formula & system & method & remark & stable charge state at the VBM of 4H-SiC [e] & most stable charge state when E_F lies at the CBM of 4H-SiC [e] \\
\hline
hydrogen interstitial (H_i) in the vicinity of the SiO2–4H-SiC(11-20) interface & 0.1 Å inside a-SiO2 from interface 1, coordinated by 1 C (q = +1) or 2 Si (q = -1) & HSE06 & one site in one model; shallow levels aren't counted; its depth differs with its charge & 1 & -1 \\